Calculated properties

Crystal, Symmetry, Case, measured, Method, Result
WCoPt, Imm2, -1% uniaxial strain along [010], -, r2SCAN, lowest q = 0 optical phonon frequency ν_opt (minus sign if imaginary) 121.3 1/cm
ZnK4Sb2, R-3m, (10-10) plane strained biaxially by -2%, -, PET-OMAD-S+D3(BJ) (machine-learned potential), lowest q = 0 optical phonon frequency ν_opt (minus sign if imaginary) 14.53 1/cm
Al4GaPdSc, P4/mmm, -, -, PBEsol, "lowest q = 0 optical phonon frequency ν_opt (minus sign if imaginary) 119.1 1/cm; 300 K lattice-scattering resistivity in the basal plane 10.86 micro-ohm cm; ρc (phonon-limited, 300 K) 23.36 micro-ohm cm; electron-phonon coupling strength λ 0.309; conduction-electron mean free path at 300 K 11.67 nm"
aluminum phosphide, P4_2/mnm, -, "AlP (F-43m): thermal conductivity 0.9 W/(cm K) (300 K); AlP (sphalerite, F-43m): thermal conductivity 92 W/(m K) (300 K)", PBEsol, lowest q = 0 optical phonon frequency ν_opt (minus sign if imaginary) 42.32 1/cm; orientation-averaged phonon thermal conductivity at 300 K 37.53 W m⁻¹ K⁻¹; phonon thermal conductivity κph in the plane normal to c at 300 K 32.38 W m⁻¹ K⁻¹; c-axis lattice thermal conductivity at 300 K 47.86 W m⁻¹ K⁻¹; isotropic average of the lattice thermal conductivity tensor at 300 K in the absence of isotopic disorder 37.53 W m⁻¹ K⁻¹
Sc2NS, R3m, -, -, PET-OMat-S (machine-learned potential), lowest q = 0 optical phonon frequency ν_opt (minus sign if imaginary) 210.3 1/cm
ordered Hg0.25Mg0.75Se, P-43m, -, -, HSE06, lowest q = 0 optical phonon frequency ν_opt (minus sign if imaginary) 44.51 1/cm
ZnBe3Se4, P-43m, under 12 GPa, -, PBEsol, lowest q = 0 optical phonon frequency ν_opt (minus sign if imaginary) 89.63 1/cm; average high-frequency dielectric constant 6.593; orientation-averaged phonon thermal conductivity at 300 K 33.45 W m⁻¹ K⁻¹; isotropic average of the lattice thermal conductivity tensor at 300 K in the absence of isotopic disorder 38.29 W m⁻¹ K⁻¹; long-wavelength refractive index n∞ averaged over polarisation directions 2.568; birefringence Δn (ne − no) 0.000
BiInRb2Cl6, R3, -, -, PBEsol, lowest q = 0 optical phonon frequency ν_opt (minus sign if imaginary) 44.67 1/cm; average high-frequency dielectric constant 4.064; long-wavelength refractive index n∞ averaged over polarisation directions 2.016